First-principles data

Crystal & Space group & Case & Method & Computed band-gap energy [eV] \\
\hline
PbSi$_3$C$_3$Sn & #156 & under uniaxial strain of +3% in the [11$\bar{2}$0] direction, other dimensions fixed & LDA & 0.0 \\